Calculated properties

With r2SCAN+rVV10, we obtain for Sc2Ni2Ge in Immm (+3% biaxial strain in the (010) plane) an electronic density of states near the Fermi level (within about 0.2 eV) of 0.646 states/eV per atom, a strain energy of 19.17 meV atom⁻¹ and a mean in-plane stress (negative in compression) of 6.375 GPa.

Calculations on La6TeS12 in R-3, no. 148 with PET-OMat-S (machine-learned potential) (remark: without LO-TO splitting) yield a top zone-centre optical mode of 292 cm⁻¹.

With MACE-MPA-0 (machine-learned potential), we obtain for Fe2Pd7 in Fmmm, no. 69 a B_0 of 163 GPa.

With GGA-PBEsol, we obtain for MoPAs in Cmc21, no. 36 (remark: without LO-TO splitting) a top zone-centre optical mode of 443 cm⁻¹.

Calculations on HfFe2Pd9 in P-3m1, no. 164 with r²SCAN (remark: not the ground state) yield a total magnetic moment per atom of 0.74 μB per atom.

Calculations on Ti4NbC4 in I4/m, no. 87 with GFN1-xTB (tight binding) yield a lowest zone-center optical phonon frequency (negative if imaginary) of 142.7 cm⁻¹.

With LDA+U, we obtain for CsNaCdS2 in I-4m2 an orientationally averaged effective hole mass (harmonic average) of 0.595 m_e, a polycrystalline shear modulus in the Voigt-Reuss-Hill approximation of 15.59 GPa, a Hill-averaged Young's modulus of 39.65 GPa, a second-order elastic constant C11 of 61.87 GPa and a second-order elastic constant C12 of 17.70 GPa.

Calculations on Ca2NCl in R-3m with EV93 yield a calculated band-gap energy of 2.65 eV.